Simulation summary

With r2SCAN, we obtain for MnSb2O6 in P4_2/mnm, no. 136 an E_form of -1.68 eV per atom.
Calculations on Re17OsGeAs41 in Cm, no. 8 with r2SCAN+rVV10 yield an E_form of -0.11 eV per atom.
With r2SCAN+rVV10, we obtain for BaSnN2 in P212121 an E_form of -0.53 eV per atom.
Calculations on Y3Si2N in P4/mbm with r2SCAN yield an E_form of -1.10 eV per atom.
With r2SCAN+rVV10, we obtain for BaCuInS3 in Pmn2_1, no. 31 an E_form of -1.16 eV per atom.
With r2SCAN, we obtain for LiYH4 in P-42c, no. 112 an E_form of -0.54 eV per atom.
Calculations on YAgSn2 in P4/mmm, no. 123 with r2SCAN yield an E_form of -0.43 eV per atom.
With HSE06, we obtain for ZnNi4O8 in R-3m an E_form of -0.96 eV per atom.
With r2SCAN+U, we obtain for K2Li3MnO4 in I41/acd an E_form of -1.88 eV per atom.
With r2SCAN, we obtain for Sc3Ni5B2 in P4/mbm, no. 127 an E_form of -0.51 eV per atom.
With r2SCAN, we obtain for thulium aluminum garnet (Tm3Al5O12) an E_form of -3.63 eV per atom.
Calculations on Pd4Be3P in I4/mmm with r2SCAN yield an E_form of -0.51 eV per atom.